DFT results

- tetragonal Ca₂ZnBN₃ [I4/mmm, tetragonal]: MACE-MPA-0 (machine-learned potential) (remark: doubtful: the cell and its end members may not have kept one structure) energy of mixing from Ca3BN3 and Zn3BN3 in the P4/mmm structure 20.01 meV/atom